Simulation summary

Calculations on Ti2Sn3 (space group #64) with r2SCAN yield a calculated Eg of 0.00 eV.